Computed values

BaPbLa2Ga2O8 [P-1] | r²SCAN | volume per atom 15.3 Å³/atom
Pb2MgMoO6 [Fm-3m] | r2SCAN+U with the gap of HSE06, with independent particles | k_film(248 nm) 1.68 | n (film, λ = 248 nm) 1.89
tetragonal PbTiO3 [P4mm] | HSE06 with spin-orbit coupling where it matters, averaged at 300 K | average hole effective mass (HSE06) 0.56 m0
germanium monotelluride [P63mc], spin-paired calculation | r2SCAN+rVV10 | formation energy per atom 0.00 eV per atom [measured: GeTe (R3m): formation enthalpy = -7.8 kcal/mol (298 K)]